YHf2Rh3 (space group No. 123), (101) surface, 9.2 Å film
functional: GGA-PBEsol
surface energy: 2.09 J m-2

wolframite-type ScNbO4 (space group No. 13), Na on the Nb site, 1 in 4
functional: GGA-PBEsol
ΔE_sub: 12.79 eV